Computed values

Compound & Space group & Case & Theory & Remark & Result \\
\hline
gas-phase dissociation InCl3(NCMe)⁻ (in loosely held pieces) → InCl2(NCMe) + Cl⁻ & - & NCMe: acetonitrile & ωB97M-V//ωB97X-D3(BJ) & not checked against measurements & energy of dissociation at 0 K 2.41 eV \\
a-InGaO (In:Ga = 1:5) & - & Ga atom (bonded to 4 O; 2.82 Å from the defect) at an O vacancy (charge +2; the missing O was bonded to 1 In and 3 Ga; nearest metals In at 2.0 Å, Ga at 2.2 Å, Ga at 2.4 Å, Ga at 2.8 Å and Ga at 3.3 Å) & HSE06 on r2SCAN geometries & such values missed their lab check; a learned potential made the glass; includes a lasting rearrangement of the glass; the sign means little, as η is near 1 & C_Q (e²qQ/h) of ⁷¹Ga -12.1 MHz \\
InGaZnO4 & P2/m & Mg on Zn's site next to a vacancy of O, with its cations ordered, on the O site with 3 In + 1 Zn neighbours at a mean 2.12 Å, net spin 0 μB at charge +2 and 1 μB at charge +1 & HSE & one charge is never the lowest (negative U); the pair isn't bound at some charges; such energies were too low in their lab check & vertical absorption energy for exciting an electron from the defect at charge +1 to the conduction band 1.43 eV; vertical emission energy for radiative capture of a hole by the defect in charge state +1 1.59 eV \\
single molybdenum adatom on Ta(110) whose surface layer is a quarter Cr & - & - & transition-state theory on PBEsol & not checked against measurements; the added element's arrangement is assumed & hopping rate per path in the easiest direction at 25 °C 3.8e-17 s⁻¹; hopping rate per path in the easiest direction at 100 °C 2.3e-11 s⁻¹; hopping rate per path in the easiest direction at 250 °C 9.1e-05 s⁻¹; hopping rate per path in the easiest direction at 400 °C 0.42 s⁻¹ \\
AlN (wurtzite), Li content 2.08% and Hf content 4.17% of cation sites & - & unstressed single-domain crystal, disorder represented by a single Al45Hf2LiN48 quasirandom cell & DFT-LDA & the same calculation in r2SCAN+rVV10 missed its lab check & piezoelectric modulus d33 8.1 pm/V; piezoelectric modulus d31 -3.2 pm/V; piezoelectric modulus d15 -3.2 pm/V; d33,f of a substrate-clamped film along the c axis 5.77 pm/V \\
α-gallium nitride & - & phosphorus-vacancy pair (P_N–V_N), charge -1, atom: P with 4 Ga at 2.22 to 2.29 Å, part of the defect & HSE06 ΔSCF on r2SCAN geometries & such values missed their lab check, which had only other elements & P 2p XPS chemical shift vs. P on the Ga site (q = +2) -6.52 eV \\
clean Ge(001)-(2×1) apart from the reaction site & - & reaction H* + H* → H2(g) (recombinative desorption) at the two atoms of one dimer (Ge-H and Ge-H), cell cross-section 2.56 nm² parallel to the surface & r2SCAN+rVV10 & other bonds change too; the surface rearranged as it relaxed & zero-point energy correction to the activation energy -0.11 eV; zero-point correction to ΔE_rxn, to the separated products -0.13 eV \\
reaction Ta(NH2)Cp(CO)* → TaCp(NH)(CO)* + H* on N-terminated ε-TaN(10-11) & - & - & r2SCAN+rVV10//rev-vdW-DF2 & the same calculation in rev-vdW-DF2 missed its lab check & activation energy from the adsorbed reactant 1.15 eV \\
gaseous AlF3(PMe3)⁻ & - & doublet, in loosely held pieces, anion of: trifluoro(trimethylphosphine)aluminium & ωB97X-D3(BJ) & the ion is at best metastable & shortest Al–F interatomic distance 1.705 Å; internuclear separation R(Al–P) 4.801 Å \\
sulfur impurity at the CSL Σ5 (310)[001] symmetric tilt boundary in fcc iridium & - & one impurity atom per 0.94 nm² & r²SCAN & only its sign was checked against measurements & Rice-Wang change in cleavage work per impurity atom (negative when embrittling), impurity at its minimum-energy site on either cleaved surface -3.56 eV; change in work of separation per area, solute in the most favourable surface site on either side of the fracture -0.61 J/m^2 \\
CHCCCH on Ru(10-15) & - & - & optB88-vdW//rev-vdW-DF2 & the same calculation in rev-vdW-DF2 missed its lab check on binding energies & harmonic ΔG_ads at 200 °C, 10 Pa -3.32 eV; harmonic ΔG_ads at 300 °C, 10 Pa -3.04 eV; harmonic ΔG_ads at 400 °C, 10 Pa -2.76 eV \\
diffusion of the Ni self-interstitial along the (011) twin boundary in MnP-type NiSi & - & - & r²SCAN & not checked against measurements; a path might leave an antisite behind & lowest-direction migration energy relative to bulk -0.77 eV; migration barrier in the easiest direction minus the bulk's, plus the segregation energy -0.98 eV \\